Simulation summary

Within ωB97M-V/SMD//B3LYP-D4 with no outer waters, [Cu(C6H18N4)(H2O)]²⁺(aq) (square pyramidal, doublet, ligand bound by 4 amine N; ligand, in any protonation state: triethylenetetramine) is found to have a minimum Wiberg bond index between Cu and the ligand's amino N of 0.22, a highest Wiberg bond order from Cu to the ligand's amine N of 0.23 and a Cu–OH₂ bond order (Wiberg) of 0.07.